Calculated properties

Within harmonic transition-state theory on rev-vdW-DF2, Al(CH3)3(a) → Al(CH3)2(a) + CH3(a) on chlorine-precovered rhodium (211) at 5.6 Cl nm⁻² (lateral cell area: 1.07 nm²) (remark: this method missed its lab check on clean surfaces' barriers; the saddle has no imaginary mode on a rigid slab; the layer rearranges into a higher form than its reference, and a lower one may exist; may be too fast, as any rise to the separated fragments isn't counted) is found to have a log10 of the reactive sticking coefficient at 300 °C, neglecting site blocking by the layer of 0.0.
Within harmonic transition-state theory on rev-vdW-DF2, the reaction MoHCp(CO)3* → MoHCp(CO)2* + CO* on Mo(110) precovered with 11.4 H per nm² (lateral cell area: 1.75 nm²) (remark: this method missed its lab check on clean surfaces' barriers; the saddle has no imaginary mode on a rigid slab; DFT didn't follow the whole path; the saddle is mainly another motion than the bond's breaking; may be too fast, as any rise to the separated fragments isn't counted) is found to have a log10 of the reactive sticking coefficient at 300 °C, neglecting site blocking by the layer of 0.0.
Within harmonic transition-state theory on rev-vdW-DF2, the dissociation of adsorbed CH3CH2I into adsorbed C2H5 and I on CH2CHCH2-precovered Ru(0001) (2.9 CH2CHCH2 per nm²) (lateral cell area: 1.02 nm²) (remark: this method missed its lab check on clean surfaces' barriers; the program warned about an electronic state; any barrier to entering the layer is left out) is found to have a log10 of the reactive sticking coefficient at 300 °C, neglecting site blocking by the layer of 0.0.
the reaction HCHO* → HCO* + H* on Ir(111) precovered with 3.1 acac per nm² (1.61 nm² cell, acac: acetylacetonate) was studied in harmonic transition-state theory on optB88-vdW//rev-vdW-DF2 (remark: the same calculation in rev-vdW-DF2 missed its lab check on clean surfaces' barriers; the layer has a lower arrangement that the search missed; the layer rearranges into a higher form than its reference, and a lower one may exist; the search may have missed a lower arrangement of the layer; any barrier to entering the layer is left out; the saddle is mainly another motion than the bond's breaking), where its log10 of the reactive sticking coefficient at 300 °C, neglecting site blocking by the layer equals -0.1.
SiF3N(CH3)2* → N(CH3)2* + SiF3* over the Si-terminated (011) facet of RhSi (MnP-type structure, b < a < c) was studied in harmonic transition-state theory on optB88-vdW//rev-vdW-DF2 (remark: the same calculation in rev-vdW-DF2 missed its lab check on barriers), where its common logarithm of the reaction probability per molecule striking the surface from the gas at 300 °C equals -0.2.
Within harmonic transition-state theory on r2SCAN+rVV10//rev-vdW-DF2, the reaction Al(N(CH3)2)3* → Al(N(CH3)2)2* + N(CH3)2* on Al/Ni-terminated NiAl(110) precovered with 1.2 iPr-amd per nm² (1.64 nm² cell, iPr-amd: N,N'-diisopropylacetamidinate) (remark: the same calculation in rev-vdW-DF2 missed its lab check on clean surfaces' barriers; any barrier to entering the layer is left out; may be too fast, as any rise to the separated fragments isn't counted) is found to have a log10 of the reactive sticking coefficient at 300 °C, neglecting site blocking by the layer of 0.0.
Within harmonic transition-state theory on RPBE//rev-vdW-DF2, the reaction CoCp(CO)2* → CoCp(CO)* + CO* on Si-terminated CoSi2(111) precovered with 6.1 I per nm² (lateral cell area: 1.49 nm²) (remark: the layer rearranges into a higher form than its reference, and a lower one may exist; the search may have missed a lower arrangement of the layer; may be too fast, as any rise to the separated fragments isn't counted) is found to have a log10 of the reactive sticking coefficient at 300 °C, neglecting site blocking by the layer of -41.4.
the reaction NiCp(NO)* → Ni(cyclo[CCHCHCHCH])(NO)* + H* on Si-terminated NiSi2(111) precovered with 7.8 Cl per nm² (lateral cell area: 1.15 nm²) was studied in harmonic transition-state theory on optB88-vdW//rev-vdW-DF2 (remark: the same calculation in rev-vdW-DF2 missed its lab check on clean surfaces' barriers; the surface itself rearranges; the layer rearranges into a higher form than its reference, and a lower one may exist; any barrier to entering the layer is left out; may be too fast, as any rise to the separated fragments isn't counted), where its log10 of the reactive sticking coefficient at 300 °C, neglecting site blocking by the layer equals -19.9.
cleavage of RuF5* into RuF4* + F* on a RuAl(100) slab terminated by Al and pre-covered by 4.7 C2H5 per nm² (lateral cell area: 1.07 nm²) was studied in harmonic transition-state theory on rev-vdW-DF2 (remark: this method missed its lab check on clean surfaces' barriers; the layer rearranges into a higher form than its reference, and a lower one may exist; may be too fast, as any rise to the separated fragments isn't counted), where its log10 of the reactive sticking coefficient at 300 °C, neglecting site blocking by the layer equals 0.0.
Si2Cl6* dissociation to 2 SiCl3* on Mo3Si(110) (Si-terminated) with a preadsorbed N(CH3)2 coverage of 3.0 nm⁻² (lateral cell area: 1.35 nm²) was studied in harmonic transition-state theory on RPBE//rev-vdW-DF2 (remark: the layer rearranges into a higher form than its reference, and a lower one may exist; no saddle was found on the path; may be too fast, as any rise to the separated fragments isn't counted), where its log10 of the reactive sticking coefficient at 300 °C, neglecting site blocking by the layer equals -35.7.
SiCl4* → SiCl3* + Cl* on I-precovered, Si-terminated TaSi2(10-12) (6.5 I/nm²) (lateral cell area: 1.53 nm²) was studied in harmonic transition-state theory on RPBE//rev-vdW-DF2 (remark: the barrier may be too high, as the path starts above the reactants' lowest state; the surface itself rearranges; the layer rearranges into a higher form than its reference, and a lower one may exist; the search may have missed a lower arrangement of the layer; DFT didn't follow the whole path; may be too fast, as any rise to the separated fragments isn't counted), where its log10 of the reactive sticking coefficient at 300 °C, neglecting site blocking by the layer equals -40.9.
Within harmonic transition-state theory on rev-vdW-DF2, the reaction Ti(N(CH3)2)2Cl2* → Ti(CH3NCH2)(N(CH3)2)Cl2* + H* on Si-terminated C54-TiSi2(111) precovered with 8.8 Cl per nm² (lateral cell area: 1.36 nm²) (remark: this method missed its lab check on clean surfaces' barriers; the barrier may be too high, as the path starts above the reactants' lowest state; the surface itself rearranges; counts from the reactant's rearranged layer; the top may be too high, as its layer is in a higher form than the reactant's; the search may have missed a lower arrangement of the layer; may include a further rebuilding of the surface; may be too fast, as any rise to the separated fragments isn't counted) is found to have a log10 of the reactive sticking coefficient at 300 °C, neglecting site blocking by the layer of -12.7.
the reaction SiH2Cl2* → SiHCl2* + H* on Si-terminated PtSi(011) (axes b < a < c) precovered with 5.1 F per nm² (1.58 nm² cell) was studied in harmonic transition-state theory on optB88-vdW//rev-vdW-DF2 (remark: the same calculation in rev-vdW-DF2 missed its lab check on clean surfaces' barriers; any barrier to entering the layer is left out), where its log10 of the reactive sticking coefficient at 300 °C, neglecting site blocking by the layer equals -5.4.
Within harmonic transition-state theory on optB88-vdW//rev-vdW-DF2, *Ni(PF3)4 → *Ni(PF3)3 + *PF3 on NiSi(111) (Ni/Si-terminated, Si precoverage 13.0 nm⁻²) (lateral cell area: 1.54 nm²) (remark: the same calculation in rev-vdW-DF2 missed its lab check on clean surfaces' barriers; the surface itself rearranges; the search may have missed a lower arrangement of the layer) is found to have a common logarithm of the reaction probability per molecule striking the surface from the gas at 300 °C of -3.7.